We ran r²SCAN molecular dynamics on the recoil ejection of SiF from the surface of H-terminated Si(100)-(2×1) (initially one H per dimer atom) with 0.8 H atoms per nm² replaced by F (single trajectory, recoil energy 8.685 eV, whole SiF group kicked along the outward surface normal, 3 Si–Si bonds to the surface, group's Si atom 1.51 Å below the topmost atom, 1.18 nm² cell, 0 K) and found that its rise of the SiF (at 103.3 fs) is 3.51 Å and its rise of the SiF (at 131.8 fs) is 4.00 Å. We ran r²SCAN molecular dynamics on the recoil ejection of SiF from the surface of Si0.5Ge0.5(100)-(2×1), with one H on each dimer atom, then modified (H replaced by F: 3.3 per nm²) (7.502 eV of recoil energy imparted along the outward normal to the entire SiF moiety, attached via 3 Si–Ge bonds with its Si lying 1.52 Å beneath the topmost atom, 1.22 nm² simulation cell, 0 K, single run) and found that its rise of the SiF (at 10.3 fs) is 0.56 Å, its rise of the SiF (at 20.8 fs) is 1.05 Å, its rise of the SiF (at 32.8 fs) is 1.51 Å, its rise of the SiF (at 47.8 fs) is 2.00 Å, its rise of the SiF (at 65.8 fs) is 2.53 Å and its rise of the SiF (at 85.3 fs) is 3.02 Å.